A S–Sn defect pair (S_O–Sn_Hf) in monoclinic hafnium(IV) oxide (charge -1, spin 1/2, on the O site with 3 Hf at a mean 2.08 Å, about C1 symmetry, nucleus: Sn with 4 O at 2.04 to 2.27 Å and 1 S at 2.38 Å, part of the defect and with the most spin) was studied in PBEsol on HSE06 geometries (remark: this charge is never the stable one), where its net spin within the atom's Voronoi cell equals 0.303 electrons.
Within DD-PBE0 on HSE06 geometries, Se on Si's site next to Se on Si's site in diamond cubic Si [Fd-3m] (charge +1, spin 1/2, about D3d symmetry, nucleus: Si with 3 Si at 2.32 to 2.35 Å and 1 Se at 2.40 Å, with the most spin, mean of 6 alike) (remark: probably depends on the cell's size; sensitive to the k-mesh) is found to have a net spin within the atom's Voronoi cell of 0.052 electrons.
Pd on Si's site in 4H-SiC [P63mc] (4H polytype, charge -1, spin 3/2, on the hexagonal site of Si, about C3v symmetry, nucleus: Si with 4 C at 1.87 to 1.89 Å, 6.18 Å from the atom with the most spin, mean of 3 alike) was studied in DD-PBE0 on HSE06 geometries, where its net spin within the atom's Voronoi cell equals 0.004 electrons.
Within HSE06 hybrid DFT, a Cd–Cd defect pair (Cd_Ga–Cd_Ga) in gallium monophosphide (charge -1, spin 1/2, about C2v symmetry, nucleus: P with 4 Ga at 2.35 to 2.36 Å, 3.74 Å from the atom with the most spin, mean of 4 alike) is found to have a net spin within the atom's Voronoi cell of 0.018 electrons, an integrated s spin density inside the atomic PAW sphere of 0.001 electrons and a p contribution to the site's PAW-sphere spin magnetisation of 0.012 electrons.
Fe on La's site in hexagonal La2O3 [P-3m1] (charge +1, spin 3, about Cs symmetry, nucleus: Fe with 4 O at 1.90 to 1.92 Å, part of the defect and with the most spin) was studied in HSE06 hybrid DFT, where its net spin within the atom's Voronoi cell equals 4.186 electrons, its integrated s spin density inside the atomic PAW sphere equals 0.017 electrons, its p contribution to the site's PAW-sphere spin magnetisation equals 0.056 electrons and its d-orbital spin population in the atom's PAW sphere equals 4.035 electrons.
A N–vacancy defect pair (N_P–V_P) in indium monophosphide (charge 0, spin 1/2, about C1 symmetry, nucleus: P with 4 In at 2.54 to 2.64 Å, 2.64 Å from the atom with the most spin, mean of 2 alike) was studied in PBEsol on HSE06 geometries (remark: this charge is never the stable one), where its net spin within the atom's Voronoi cell equals 0.064 electrons.
Within DD-PBE0 on HSE06 geometries, F on O's site next to a vacancy of O in cubic Y2O3 [Ia-3] (charge 0, spin 1/2, about C1 symmetry, nucleus: Y with 5 O at 2.21 to 2.36 Å, 3.88 Å from the atom with the most spin) is found to have a net spin within the atom's Voronoi cell of 0.041 electrons.
Within r²SCAN on HSE06 geometries, a Ti–vacancy defect pair (Ti_Zr–V_O) in monoclinic zirconium(IV) oxide [P21/c] (charge 0, spin 1, on the O site with 3 Zr at a mean 2.09 Å, about C1 symmetry, nucleus: O with 4 Zr at 2.10 to 2.28 Å, 4.92 Å from the atom with the most spin) is found to have a net spin within the atom's Voronoi cell of 0.009 electrons.
Within r²SCAN on HSE06 geometries, Pt in an interstitial position (Pt_i) in gallium monoarsenide (charge +1, spin 1/2, about C1 symmetry, nucleus: Ga with 3 As at 2.40 to 2.57 Å and 1 Pt at 2.43 Å, 3.0 Å from the atom with the most spin) is found to have a net spin within the atom's Voronoi cell of 0.017 electrons.
A Sc–Ti defect pair (Sc_Al–Ti_Al) in aluminium nitride (charge -1, spin 1, about Cs symmetry, nucleus: Ti with 4 N at 2.03 to 2.22 Å, part of the defect and with the most spin) was studied in HSE06 hybrid DFT, where its net spin within the atom's Voronoi cell equals 1.427 electrons, its integrated s spin density inside the atomic PAW sphere equals 0.013 electrons, its p contribution to the site's PAW-sphere spin magnetisation equals 0.013 electrons and its d-orbital spin population in the atom's PAW sphere equals 1.286 electrons.
Mo in an interstitial position (Mo_i) in gallium mononitride (charge +1, spin 1/2, about C3v symmetry, nucleus: Ga with 4 N at 1.92 to 2.00 Å and 1 Mo at 2.69 Å, 2.69 Å from the atom with the most spin, mean of 3 alike) was studied in DD-PBE0 on HSE06 geometries, where its net spin within the atom's Voronoi cell equals 0.005 electrons.
Within r²SCAN on HSE06 geometries, a F–F defect pair (F_O–F_O) in rutile titanium(IV) oxide (charge +1, spin 1/2, about C1 symmetry, nucleus: F with 3 Ti at 2.12 to 2.14 Å, part of the defect, 4.06 Å from the atom with the most spin) (remark: this charge is never the stable one) is found to have a net spin within the atom's Voronoi cell of 0.000 electrons.
Substitutional Hf (Hf_C) in diamond (carbon) (charge +1, spin 1/2, about Cs symmetry, nucleus: C with 4 C at 1.51 to 1.55 Å, 2.26 Å from the atom with the most spin, mean of 2 alike) was studied in r²SCAN on HSE06 geometries, where its net spin within the atom's Voronoi cell equals 0.015 electrons.
Within DD-PBE0 on HSE06 geometries, Cr substituting for Sn (Cr_Sn) in rutile tin(IV) oxide (charge -1, spin 3/2, about D2h symmetry, nucleus: Sn with 6 O at 2.03 to 2.09 Å, 3.68 Å from the atom with the most spin, mean of 4 alike) is found to have a net spin within the atom's Voronoi cell of 0.002 electrons.
Within PBEsol on HSE06 geometries, W on Hf's site in HfZrO4 [Pc] (polar orthorhombic phase, Hf and Zr in alternate (001) planes, charge +1, spin 1/2, about C1 symmetry, nucleus: Zr with 7 O at 2.02 to 2.27 Å, 3.42 Å from the atom with the most spin) is found to have a net spin within the atom's Voronoi cell of 0.014 electrons.